Computed values

DFT-r2SCAN gives Ni$_{24}$Mn$_3$Ge$_4$Sb (Pm$\bar{3}$m, cubic) a formation energy of -0.18 eV per atom.
r2SCAN+U+rVV10 predicts that Mn2F5 (C2/c) has a formation energy of -2.81 eV per atom.
DFT-r2SCAN gives In$_2$ScN$_3$ (Pnma, orthorhombic) (no spin) a formation energy of -0.52 eV per atom.
r2SCAN+rVV10 gives K2NiN2H2 (C2/m) a formation energy of -0.14 eV per atom.
r2SCAN+rVV10 predicts that Hf3Te5 (C2/m) has a formation energy of -0.92 eV per atom.
DFT-r2SCAN gives alpha-AlCaF$_5$ (C2/c, monoclinic) a formation energy of -4.03 eV per atom.
r2SCAN+rVV10 predicts that SnFeAs (Pmn2$_1$, orthorhombic) has a formation energy of 0.04 eV per atom.
r2SCAN+rVV10 predicts that MoSbO$_5$ (Pc, monoclinic) has a formation energy of -1.85 eV per atom.
r2SCAN+U+rVV10 predicts that Pb3TiO4 (P42/mbc) has a formation energy of -1.52 eV per atom.
r2SCAN+rVV10 gives Ga3Bi5 (R3m) a formation energy of 0.06 eV per atom.
r2SCAN+rVV10 gives Rh$_3$MnSb$_4$ (Pm, monoclinic) a formation energy of -0.39 eV per atom.
DFT-r2SCAN predicts that Ca$_2$Ba$_2$Sb$_2$O (I4/mmm, tetragonal) has a formation energy of -1.90 eV per atom.